compound; case; functional; remark; result
amorphous form of HfF4; ligand transfer F* + Ga(CH3)3 → CH3* + GaF(CH3)2, which hands CH3 to a top Hf atom (originally bonded to 6 F), lateral cell area of 1.39 nm²; rev-vdW-DF2//r2SCAN+rVV10; "not checked against measurements; one site of one small amorphous model"; "E(most strongly bound state found) − E(separated reactants) -0.76 eV; reaction energy from the most stable bound state found to the separated products 1.65 eV"
amorphous AlOF; ligand transfer F* + Zn(C2H5)2 → C2H5* + ZnF(C2H5), which hands C2H5 to a top Al atom (originally bonded to 4 F and 2 O), 1.39 nm² cell; RPBE//r2SCAN+rVV10; "not checked against measurements; one site of one small amorphous model; the starting site has a lower form"; E(most strongly bound state found) − E(separated reactants) -0.38 eV